Calculated properties

We ran r2SCAN+rVV10 on Nb₃Ru₅Ir₄ (Pmmm) and found that its density of states within about 0.4 eV of the Fermi level is 0.787 states/eV per atom. When Ir₂Pt₂Ni₃Al₇ (P4/mmm) is calculated with HISS, the density of states within about 0.4 eV of the Fermi level is 0.228 states/eV per atom. When ScTi3Bi2P2 (P3m1) (P3m1 order with 24% unlike pairs) is calculated with rMS-RPBEl (remark: doubtful: a label or description may not fit the structure that was computed), the density of states within about 0.4 eV of the Fermi level is 0.624 states/eV per atom. We ran r²SCAN on Mg7CuO8 (R-3m) (at 15 GPa) and found that its density of states within about 0.4 eV of the Fermi level is 0.158 states/eV per atom, its spin polarisation near the Fermi level is -99.98 % and its largest spin moment on one atom is 0.651 μB.